Simulation summary

[r²SCAN] CrSnSe2 [R-3m]: electrons per atom (filled shells, Cr 3d) = 4.8, band centre from the Fermi level (filled shells, Cr 3d) = -2.19 eV, electrons per atom (filled shells, Sn 5s) = 1.8, band centre from the Fermi level (filled shells, Sn 5s) = -6.42 eV, electrons per atom (filled shells, Sn 5p) = 2.0, electrons per atom (filled shells, Se 4p) = 4.6
[r²SCAN] Cs2Sr(TeO3)2 [#166]: r2SCAN gap without the coupling = 4.03 eV